Within r2SCAN+rVV10, the band of the Si-B stretch of BH2 bonded to two Si (mixed with the wag of BH2 bonded to two Si; the higher in wavenumber of 2 such; one mode per cell) at the reacting site after the step BH3(g) + H* → BH2* + H2(g) (at a surface Si atom) on H-covered Si(001)-2×1 (2.4 nm² cell) (remark: other bonds also changed, which the equation doesn't show; the product may have lower forms) is found to have a mean length of the stretching bonds of 1.925 Å, a Cartesian force constant between the bond's two atoms (along the bond) of 13.1 eV/Å² and a share of the named motion in the band of 57 %.
The band of the O-H stretch of OH bonded to Si (one mode per cell) at the reacting site after the step O-H* + RuCpEt(CO)2 → O-Ru(C5H5)(CO)2* + C2H6 on α-cristobalite SiO2(101) with 4.9 single silanols per nm² (1.6 nm² cell) was studied in r2SCAN+rVV10 (remark: the product may have lower forms), where its mean length of the stretching bonds equals 0.963 Å and its Cartesian force constant between the bond's two atoms (along the bond) equals 49.2 eV/Å².